Computed values

Calculations on a Zn atom (bonded to 5 O; 3.82 Å from the defect) at an O vacancy (charge +2; the missing O was bonded to 3 In and 1 Ga; nearest metals In at 2.3 Å, In at 2.3 Å, Ga at 2.5 Å, In at 2.6 Å and In at 3.4 Å) in amorphous InGaZnO_x (In/Ga/Zn molar ratio 5/1/3) with HSE06 on r²SCAN geometries (remark: such values missed their lab check; a learned potential made the glass) yield a zinc-67 quadrupolar coupling C_Q of -7.4 MHz.
Calculations on a Zn atom (neighbours O at 1.90, 1.94 and 2.23 Å; H at 1.60 Å; nearest metal Zn at 2.84 Å; 1.6 Å from the defect) at interstitial H (charge -1; as H on metal; nearest metals Zn at 1.6 Å, Zn at 2.0 Å, Zn at 2.6 Å, Ga at 3.1 Å and Ga at 3.2 Å) in amorphous InGaZnO4 of low density (5.53 g/cm³) with LAK on r²SCAN geometries (remark: such values missed their lab check; a learned potential made the glass; usually not the lowest form at this charge) yield a zinc-67 quadrupolar coupling C_Q of 38.0 MHz and an EFG tensor asymmetry of 0.44.
With r2SCAN, we obtain for a Zn atom (bonded to 4 O; 2.15 Å from the defect) at an O vacancy holding one H (charge -1; as H on metal; the missing O was bonded to 1 Ga and 2 Zn; nearest metals Zn at 1.6 Å, Ga at 1.6 Å, Zn at 2.2 Å, Zn at 2.6 Å and In at 3.3 Å) in amorphous InGaZnO_x (In/Ga/Zn molar ratio 2/1/1) (remark: such values missed their lab check; a learned potential made the glass; the structure isn't a minimum in HSE06; it may ionize in a larger cell; metals trap two of the electrons, and in HSE06 such forms are almost never as stable as charge +1) a zinc-67 quadrupolar coupling C_Q of -27.5 MHz and an EFG tensor asymmetry of 0.46.
With HSE06 on r²SCAN geometries, we obtain for a Zn atom (bonded to 5 O; 3.65 Å from the defect) at interstitial H (charge +1; as a hydroxyl; nearest metals Ga at 2.4 Å, Ga at 2.4 Å, In at 2.9 Å, In at 3.1 Å and Ga at 3.1 Å) in amorphous In-Ga-Zn oxide (In:Ga:Zn = 2:2:1) (remark: such values missed their lab check; a learned potential made the glass) a zinc-67 quadrupolar coupling C_Q of 22.0 MHz.
With LAK on r²SCAN geometries, we obtain for a Zn atom (bonded to 4 O; to 5 O without the defect; 2.23 Å from the defect) at an O vacancy (charge 0; the missing O was bonded to 2 In and 2 Zn; nearest metals Zn at 1.8 Å, In at 1.9 Å, Zn at 2.2 Å, In at 2.5 Å and In at 2.9 Å) in amorphous InGaZnO_x (In/Ga/Zn molar ratio 2/1/2) (remark: such values missed their lab check; a learned potential made the glass; it may ionize in a larger cell) a zinc-67 quadrupolar coupling C_Q of 21.0 MHz.
Calculations on a Zn atom (bonded to 3 O; to 4 O without the defect; 3.99 Å from the defect) at an O vacancy (charge +2; the missing O was bonded to 4 Zn; nearest metals Zn at 1.9 Å, Zn at 2.0 Å, Zn at 2.1 Å, Zn at 2.5 Å and Zn at 2.9 Å) in amorphous oxide of In and Zn in the atomic ratio 1:5 with LAK on r²SCAN geometries (remark: such values missed their lab check; a learned potential made the glass) yield a zinc-67 quadrupolar coupling C_Q of 49.8 MHz.
With r2SCAN, we obtain for a Zn atom (bonded to 4 O; 3.03 Å from the defect) at interstitial H (charge -1; as H on metal; nearest metals Zn at 1.6 Å, Ga at 2.4 Å, Zn at 2.8 Å, Zn at 2.9 Å and Zn at 3.0 Å) in amorphous In-Ga-Zn oxide (In:Ga:Zn = 1:3:6) (remark: such values missed their lab check; a learned potential made the glass; usually not the lowest form at this charge) a zinc-67 quadrupolar coupling C_Q of 45.6 MHz and an EFG tensor asymmetry of 0.24.
Calculations on a Zn atom (bonded to 4 O; 3.28 Å from the defect) at an O vacancy holding two H (charge 0; as two H on metals; the missing O was bonded to 3 In and 1 Zn; nearest metals Zn at 2.1 Å, In at 2.2 Å, In at 2.3 Å, In at 2.5 Å and Zn at 3.1 Å) in amorphous InGaZnO_x (In/Ga/Zn molar ratio 4/2/3) with LAK on r²SCAN geometries (remark: such values missed their lab check; a learned potential made the glass) yield a zinc-67 quadrupolar coupling C_Q of 15.9 MHz.
Calculations on a Zn atom (bonded to 4 O; 3.43 Å from the defect) at an O vacancy holding one H (charge +1; as H on metal; the missing O was bonded to 4 Zn; nearest metals Zn at 2.1 Å, Zn at 2.3 Å, Zn at 2.4 Å, Zn at 2.6 Å and Zn at 3.3 Å) in amorphous InGaZnO_x (In/Ga/Zn molar ratio 1/1/4) with LAK on r²SCAN geometries (remark: such values missed their lab check; a learned potential made the glass; includes a lasting rearrangement of the glass; the sign means little, as η is near 1) yield a zinc-67 quadrupolar coupling C_Q of 14.9 MHz.
Calculations on a Zn atom (bonded to 5 O at 1.94 to 2.43 Å) in amorphous InGaZnO_x (In/Ga/Zn molar ratio 2/1/3) (non-defective cell, melt-quench realization 1) with r²SCAN with semicore states (remark: such values missed their lab check; a learned potential made the glass) yield a zinc-67 quadrupolar coupling C_Q of -19.1 MHz.
Calculations on a Zn atom (bonded to 4 O at 1.97 to 2.09 Å) in amorphous In-Zn oxide (In:Zn = 1:3) (defect-free, quenched sample 4) with r²SCAN with semicore states (remark: such values missed their lab check; a learned potential made the glass) yield a zinc-67 quadrupolar coupling C_Q of 22.4 MHz.
With LAK on r²SCAN geometries, we obtain for a Zn atom (bonded to 4 O; 3.05 Å from the defect) at interstitial H (charge -1; as H on metal; nearest metals Zn at 1.7 Å, Zn at 1.9 Å, Zn at 2.3 Å, Zn at 2.8 Å and Zn at 3.0 Å) in amorphous oxide of Ga and Zn in the atomic ratio 1:1 (remark: such values missed their lab check; a learned potential made the glass; usually not the lowest form at this charge; includes a lasting rearrangement of the glass) a zinc-67 quadrupolar coupling C_Q of -32.5 MHz.
Calculations on a Zn atom (bonded to 3 O; to 4 O without the defect; 3.93 Å from the defect) at interstitial H (charge -1; as a hydroxyl; nearest metals Zn at 2.4 Å, In at 2.4 Å, In at 2.8 Å, Zn at 3.0 Å and In at 3.0 Å) in amorphous In-Zn oxide (In:Zn = 1:2) with HSE06 on r²SCAN geometries (remark: such values missed their lab check; a learned potential made the glass; it may ionize in a larger cell; metals trap two of the electrons, and in HSE06 such forms are almost never as stable as charge +1) yield a zinc-67 quadrupolar coupling C_Q of 10.4 MHz.
Calculations on a Zn atom (bonded to 4 O; 3.67 Å from the defect) at interstitial H (charge -1; as H on metal; nearest metals In at 1.9 Å, In at 1.9 Å, In at 3.0 Å, In at 3.1 Å and In at 3.4 Å) in amorphous oxide of In and Zn in the atomic ratio 2:1 with r2SCAN (remark: such values missed their lab check; a learned potential made the glass; the structure isn't a minimum in HSE06; usually not the lowest form at this charge) yield a zinc-67 quadrupolar coupling C_Q of 22.3 MHz and an EFG tensor asymmetry of 0.57.
Calculations on a Zn atom (bonded to 4 O at 1.92 to 1.99 Å) in amorphous In-Ga-Zn oxide (In:Ga:Zn = 1:3:2) (defect-free, quenched sample 7) with r2SCAN (remark: such values missed their lab check; a learned potential made the glass) yield a zinc-67 quadrupolar coupling C_Q of 9.4 MHz and an EFG tensor asymmetry of 0.55.
Calculations on a Zn atom (bonded to 5 O; to 4 O without the defect; 2.55 Å from the defect) at interstitial H (charge -1; as a hydroxyl; nearest metals Zn at 2.2 Å, Ga at 2.3 Å, Zn at 2.5 Å, Zn at 2.6 Å and Zn at 2.7 Å) in amorphous Ga-Zn oxide (Ga:Zn = 1:5) with HSE06 on r²SCAN geometries (remark: such values missed their lab check; a learned potential made the glass; metals trap two of the electrons, and in HSE06 such forms are almost never as stable as charge +1; includes a lasting rearrangement of the glass) yield a zinc-67 quadrupolar coupling C_Q of 23.2 MHz.
With r2SCAN, we obtain for a Zn atom (bonded to 4 O; 3.54 Å from the defect) at interstitial H (charge -1; as H on metal; nearest metals In at 1.8 Å, Ga at 2.2 Å, Zn at 2.3 Å, In at 3.1 Å and In at 3.3 Å) in amorphous In-Ga-Zn oxide (In:Ga:Zn = 3:1:2) (remark: such values missed their lab check; a learned potential made the glass; usually not the lowest form at this charge) a zinc-67 quadrupolar coupling C_Q of -18.8 MHz and an EFG tensor asymmetry of 0.80.
Calculations on a Zn atom (bonded to 4 O; 3.33 Å from the defect) at an O vacancy (charge 0; the missing O was bonded to 3 In; nearest metals In at 1.3 Å, In at 2.2 Å, In at 3.0 Å, Zn at 3.3 Å and In at 3.3 Å) in amorphous In-Ga-Zn oxide (In:Ga:Zn = 5:1:6) with HSE06 on r²SCAN geometries (remark: such values missed their lab check; a learned potential made the glass; includes a lasting rearrangement of the glass) yield a zinc-67 quadrupolar coupling C_Q of 25.7 MHz.